DFT results

1. Si$_{2}$Ti [Fddd, no. 70], vacancy-assisted iron migration, substituting for Ti, as a complex with a vacant Ti site, axes ordered a < b < c: r2SCAN (remark: not checked against measurements; an upper bound; a lower path may be missing; activation energies built on it missed their lab check) migration energy along [1$\bar{1}$0] 3.88 eV, upper bound on the migration barrier within the (001) plane 4.10 eV, upper bound on the 3D migration barrier 4.14 eV, peak energy of the highest impurity–vacancy exchange step, measured from the most strongly bound impurity–vacancy pair 3.45 eV
2. NbSi2 [P6222], Cl on Si's site: PBEsol + defect scattering theory (remark: not checked against measurements) isotropic average of the dilute-limit defect resistivity per at.% 38.6 μΩ cm per at.%
3. bare Cu(111), reaction HfCl4 → HfCl3* + Cl* at a full inhibitor layer of 1,2,4-triazole (bound by triazole → C2H2N3* + ½ H2; 5.4 per nm²), less one molecule per cell,, 1.48 nm² cell: rev-vdW-DF2//r²SCAN+rVV10 (remark: not checked against measurements; the inhibitors move aside, over an unknown barrier) transition-state level, with the zero of energy at the separated reactants -1.30 eV, energy barrier with respect to the adsorbed state 0.16 eV, change in transition-state energy on inhibition, inhibited minus uninhibited, most favourable site on each surface -0.66 eV, energy of the adsorbed products relative to the separated reactants -1.40 eV
4. free-standing (110) film of 11 cation layers cut from zinc blende (F-43m) GaN, indices in the a, b, c = 4.5, 4.5, 4.5 Å setting, adsorbate-free: r²SCAN+rVV10 (remark: not checked against measurements) tensile (+) or compressive (−) surface stress along the cell's 3.18 Å axis -1.04 N/m, surface stress perpendicular to the 3.18 Å cell edge (tensile positive) -0.15 N/m, magnitude of the surface stress f$_{xy}$ (x along the 3.18 Å cell edge) 0.01 N/m
5. Fe [Im$\bar{3}$m, no. 229], interstitial carbon diffusion, FM, p_CH$_{4}$ = p_H$_{2}$ = 1 bar, dilute approx., compound phases excluded: RPBE + harmonic transition-state theory (remark: this method missed its lab check on diffusivities; beyond the dilute limit, so only a formal value) log10 permeability in atoms/(m·s) at 800 °C 16.5
6. zinc-blende CSi, cobalt replacing carbon (Co$_\text{C}$), defect charge +1, off-center Co resembling an interstitial next to a vacancy, scattering by free carriers excluded, 1e20 defects per cm³, at 300 K within the RTA: PBEsol (partly with r²SCAN force constants) + T-matrix and Boltzmann transport (remark: the same calculation in r2SCAN missed its lab check on dopants that give free carriers; the defect's scattering is probably a little low; may not be converged in the phonon mesh; from a small supercell, whose images affect the defect strongly; rough, as a distortion around the defect is nearly unstable) frequency up to which the spectral thermal conductivity integrates to 50% of κ$_{lat}$ 4.1 THz, phonon mean free path (MFP) at which cumulative κ reaches 50% of the total 220 nm
7. gas-phase dissociation Zn(dmae) → Zn + dmae, dmae: 2-dimethylaminoethoxo: B2GP-PLYP-D3(BJ)//ωB97X-D3(BJ) (remark: not checked against measurements) BDE(0 K) 1.82 eV
8. a-Ga$_{2}$O$_{3}$, O atom (neighbours Ga at 1.92 Å (which has 5 O), Ga at 1.96 Å (3 O), Ga at 2.03 Å (5 O), Ga at 2.10 Å (5 O); 3.53 Å from the defect) at an O vacancy (charge 0; the missing O was bonded to 3 Ga; nearest metals Ga at 1.2 Å, Ga at 1.9 Å, Ga at 2.5 Å, Ga at 3.3 Å and Ga at 3.4 Å): LAK on r²SCAN geometries (remark: such values missed their lab check; a learned potential made the glass; includes a lasting rearrangement of the glass) C_Q(¹⁷O) -3.76 MHz, asymmetry parameter of the nuclear quadrupole interaction 0.87
9. CH$_{3}$C(CH$_{2}$)C(CH$_{2}$)(CH$_{3}$)O* + O* -> CH$_{3}$C(CH)C(CH$_{2}$)(CH$_{3}$)O* + OH* on Ru (0001): harmonic transition-state theory on RPBE//rev-vdW-DF2 log10 of the forward rate constant in site⁻¹ s⁻¹ at 200 °C and unit coverages -2.1, log10 of the forward rate constant in site⁻¹ s⁻¹ at 300 °C and unit coverages 0.6, log10 of the forward rate constant in site⁻¹ s⁻¹ at 400 °C and unit coverages 2.5, log10(k$_{rev}$/s⁻¹) at 300 °C, per site at unit coverages 4.4
10. dangling bond on an N atom bonded to two Si atoms close to the interface of nitrided SiO$_{2}$ with Si(110), 0.3 Å into the amorphous SiO2 from interface 2, total charge 0, reaction: N• + H2 → N-H + H: HSE06 + transition-state theory with a kT/h prefactor (remark: one path at one site in one model; the released atom ends up bonded, not free; not checked against measurements) log10 of the ZPE-corrected forward rate constant in s⁻¹ at 125 °C 7.1, log10 of the ZPE-corrected forward rate constant in s⁻¹ at 400 °C 9.7, log10 k$_{r}$ (s⁻¹, ZPE-corrected, T = 125 °C) -4.8, log10 k$_{r}$ (s⁻¹, ZPE-corrected, T = 400 °C) 2.7
11. AlN:La (layered hexagonal, planarity enforced, 8.33% of cation sites, adjacent (0001) planes filled sequentially), Al$_{44}$La$_{4}$N$_{48}$ supercell, cell shape and volume relaxed to zero stress: r2SCAN (remark: not checked against measurements) lattice constant a 3.371 Å, lattice constant c 4.364 Å
12. diamond cubic Si [Fd$\bar{3}$m, no. 227], substitutional carbon impurity (C$_\text{Si}$), with 1 × 10²⁰ cm⁻³ of charge-neutral defects: PBEsol (partly with r²SCAN force constants) + T-matrix and Boltzmann transport (remark: the same calculation in r2SCAN missed its lab check) k$_{L}$ (T = 200 K) 165 W/(m K), k$_{L}$ (T = 400 K) 72.0 W/(m K), k$_{L}$ (T = 600 K) 46.6 W/(m K)
13. amorphous indium gallium zinc oxide with an atomic ratio of In:Ga:Zn = 3:1:2, In atom (with a share of the trapped electrons; neighbours O at 2.24, 2.26, 2.29, 2.30 and 2.34 Å; nearest metal Ga at 2.61 Å; 2.34 Å from the defect) at interstitial H (charge -1; as a hydroxyl; nearest metals In at 2.3 Å, In at 2.4 Å, In at 2.4 Å, In at 2.8 Å and In at 2.9 Å): LAK ΔSCF on r²SCAN geometries (remark: not checked against measurements; a learned potential made the glass; it may ionize in a larger cell; metals trap two of the electrons, and in HSE06 such forms are almost never as stable as charge +1; without the cell's charged background, about 0.2 eV higher per unit of positive charge) In 3d core-level shift (CLS) from the mean In binding energy in the pristine film -0.27 eV
14. GaInO$_{4}$Zn [P2/m, no. 10], tungsten replacing gallium (W$_\text{Ga}$), ordered-cation model, N↑ − N↓ equivalent to 0 μB at q = +3 and 1 μB at q = +2: DD-r²SCAN (remark: such barriers missed their lab check, and real ones can be far lower) Marcus electron-capture barrier, q = +3 0.02 eV, classical hole capture barrier at charge +2 from the configuration coordinate diagram 0.59 eV, Marcus barrier height for hole trapping at the defect with charge +2 0.51 eV
15. bare monoclinic HfO2(-111), gain peak (mostly the C-H stretch of CH3 bonded to N; the lower in wavenumber of 2 such) in the infrared difference spectrum (after less before, reacting groups only, field normal to the surface, 20 cm-1 line width) of the step SiMe3(NMe2) → SiMe3* + NMe2*, 1.3 nm² cell: r²SCAN+rVV10 (remark: such values missed their lab check in r2SCAN+rVV10; the product may have lower forms) harmonic frequency 2784 1/cm
16. monoclinic O$_{2}$Zr, nitrogen-vacancy pair (N$_\text{O}$–V$_\text{O}$), charge 0, spin 1/2, on the O site with 4 Zr at a mean 2.21 Å and the O site with 3 Zr at a mean 2.09 Å, about C1 symmetry, nucleus: Zr with 6 O at 2.04 to 2.27 Å, with the most spin: PBEsol on HSE06 geometries (remark: hardly checked against measurements for such a metal; much of the isotropic part may be the PAW potential's error; the isotropic part is numerically unsure by about 3 MHz; the orbital term is left out, and may be large; the isotropic part lacks core polarization) isotropic hyperfine parameter a for zirconium-91 -85.0 MHz
17. the aqueous equilibrium [Ni(NO3)(H2O)5]⁺ + NO3⁻ ⇌ [Ni(NO3)2(H2O)4] + H2O, ligand, in any protonation state: nitrate: ωB97M-V/C-PCM//B3LYP-D4 with no outer waters (remark: the same calculation in ωB97M-V/SMD missed its lab check) log10 of the association constant at 25 °C 1.7
18. bare TiN(100), reaction CHO2* → CHO* + O* at a full inhibitor layer of HCOOH (bound by HCOOH → CHO2* + ½ H2; 5.6 per nm²), 1.78 nm² cell: transition-state theory on optB88-vdW//r²SCAN+rVV10 (remark: r2SCAN+rVV10 missed its lab check on layers' densities and losses; the product can fall back, so it assumes a further step that takes 1 s; the products may lie far above their lowest places; with estimated vibrations) base-10 logarithm of the per-site net rate in s⁻¹ at 150 °C, assuming no competing reactions -25.4, base-10 logarithm of the per-site net rate in s⁻¹ at 250 °C, assuming no competing reactions -20.6, base-10 logarithm of the per-site net rate in s⁻¹ at 350 °C, assuming no competing reactions -17.3, base-10 logarithm of the per-site net rate in s⁻¹ at 450 °C, assuming no competing reactions -15.0
19. H:Si$_{0.5}$Ge$_{0.5}$(100)-(2×1) with both atoms of every dimer singly H-terminated, Zr atom (bonded to 4 Cl and H) of intact adsorbed ZrCl4, surface concentration Γ = 0.82 nm⁻²: PBEsol ΔSCF on r²SCAN+rVV10 geometries (remark: not checked against measurements; one random arrangement of the alloy; less sure, as electrons probably drifted into a level that the hole pulls down; less sure for a transition metal in a compound) XPS chemical shift of Zr 3d5/2 vs. Zr bonded to 4 Cl in ZrCl$_{4}$(g) -2.10 eV
20. polar Pca2₁ ZrO$_{2}$ containing Sm on 6.25% of cation sites together with compensating O-site vacancies on 1.56% of O sites, at zero stress, single quasirandom Zr$_{30}$Sm$_{2}$O$_{63}$ supercell without domain walls, tensor axes: 1 long axis, 3 along P (P = 0 in fluorite): LDA (remark: not checked against measurements) elastic tensor component C$_{44}$ 81 GPa, elastic tensor component C$_{55}$ 80 GPa, elastic tensor component C$_{66}$ 113 GPa
21. the gas-phase dissociative electron attachment e⁻ + CdH2 → CdH + H⁻: ωB97M-V//ωB97X-D3(BJ) (remark: not checked against measurements) thermochemical threshold E$_{th}$(0 K) 2.36 eV
22. the gas-phase reaction SbMe2(tBu) → SbMe2 + tBu: PBE0-D3(BJ) Sb-C internuclear distance to the outgoing ligand in the undissociated reactant 2.203 Å, total Mayer-Wiberg bond order to the leaving ligand 0.86, relaxed bond stiffness (inverse compliance) of the bond being cleaved 176 N/m, QTAIM charge of the leaving ligand in the reactant -0.31 e, ΔE$_{elec}$ for dissociation into unrelaxed fragments 246 kJ mol⁻¹
23. entrance-channel complex of the gas-phase In(CH$_{3}$)$_{3}$ + CH$_{3}$OH → In(CH$_{3}$O)(CH$_{3}$)$_{2}$ + CH$_{4}$ protolysis, spin singlet: ωB97M-V//ωB97X-D3(BJ) (remark: not checked against measurements) relative enthalpy at 298 K (vs. separated reactants) -46.9 kJ mol⁻¹
24. amorphous WO$_{3}$ with 4.1 OH/nm² (model of the native oxide on W), reaction [C4H12NSi]H* + Hf(NMe2)4 → [C4H12NSi]Hf(NMe2)3* + HNMe2 (Hf(NMe2)4 = tetrakis(dimethylamido)hafnium) at a full inhibitor layer of bis(dimethylamino)dimethylsilane (bound by SiMe2(NMe2)2 + 2 H* → SiC4H13N* + C2H7N; 2.0 per nm²), 1.46 nm² supercell, gas pressure 10 Pa: transition-state theory on rev-vdW-DF2//r²SCAN+rVV10 (remark: not checked against measurements; a structure isn't fully relaxed; from a constrained structure, not a true saddle; one patch of a glass that a learned potential made; other bonds change too; the reference layer relaxed to a lower form; with estimated vibrations) lg(k$_{rev}$/s⁻¹), T = 250 °C -4.1, base-10 logarithm of the reactive sticking coefficient, 250 °C -19.1
25. the gas-phase reaction InCl2(NiPr2) → InCl2 + NiPr2: a collision-limit estimate on r²SCAN-D4//PBE0-D3(BJ) (remark: not checked against measurements) log10(k∞,max/s⁻¹) at 200 °C -3.1, log10(k∞,max/s⁻¹) at 300 °C 0.9, log10(k∞,max/s⁻¹) at 400 °C 3.7
26. gas-phase dissociation AlH2(nBu) → AlH(nBu) + H: B2GP-PLYP-D3(BJ)//ωB97X-D3(BJ) (remark: not checked against measurements) BDE(0 K) 3.53 eV
27. gas-phase abstraction Mo(PhEt)2 + H → Mo(cyclo[C(CHCH3)CHCHCHCHCH])(PhEt) + H2, PhEt: ethylbenzene: ωB97M-V//ωB97X-D3(BJ) κ$_{Eckart}$ (highest TS, 100 °C) 3.1, κ$_{Eckart}$ (highest TS, 200 °C) 2, κ$_{Eckart}$ (highest TS, 300 °C) 1.6, κ$_{Eckart}$ (highest TS, 400 °C) 1.4
28. gaseous Fe(CO)3(SMe2)⁺, doublet, cation of: tricarbonyl(dimethyl sulfide)iron: ωB97X-D3(BJ) (remark: a ground state's spin is unsure) highest CO ligand spin population (Hirshfeld) -0.02, Hirshfeld spin population on the dimethyl sulfide ligand -0.01
29. w-GaN:Sc with Sc at 8.33% of cation sites, (0001) epitaxial film, biaxial strain of -1%, alloy modelled by one Ga$_{44}$Sc$_{4}$N$_{48}$ SQS, spatially uniform P reversal passing through hexagonal BN-like layers: r²SCAN+rVV10 transition-state volume per cation 22.46 Å³, ratio of lattice constants c/a at the transition state 1.623, calculated bandgap energy (at the transition state) 2.63 eV
30. t-phase HfO$_{2}$ (P42/nmc) with 3.12% Mg (cation-site basis) and 1.56% compensating O vacancies (O-site basis), ε$_{xx}$ = ε$_{yy}$ = +1% referred to the polar phase's (111) plane, this phase's own lowest-energy orientation, one SQS realization, Hf$_{31}$MgO$_{63}$: HSE06 on r²SCAN+rVV10 geometries (remark: not checked against measurements; the tetragonal cell is distorted, and is tetragonal only on average) calculated bandgap energy (counting any defect levels) 5.95 eV
31. pair of neutral Cr and Re atoms in vacuum, lowest electronic state found, relative to the separated-atom limit: scalar-relativistic PBE0 (remark: not checked against measurements; lacks spin-orbit coupling, which matters here) interatomic potential at 1 Å 124.5 eV, interatomic potential at 1.1 Å 72.18 eV, interatomic potential at 1.2 Å 41.22 eV, interatomic potential at 1.3 Å 22.77 eV, interatomic potential at 1.4 Å 12.14 eV, interatomic potential at 1.5 Å 6.096 eV
32. amorphous Al$_{2}$O$_{3}$ film surface with an areal OH density of 7.2/nm², MoCl5 adsorbed, 1.11 nm² supercell, gas pressure 10 Pa: transition-state theory on rev-vdW-DF2//r²SCAN+rVV10 (remark: not checked against measurements; includes a rearrangement of the surface; one patch of a glass that a learned potential made; the reference surface relaxed to a lower form; the slab has a lower form) log10(equilibrium coverage) of the molecularly adsorbed species at 250 °C, as a fraction of sites and with reactions neglected 0.0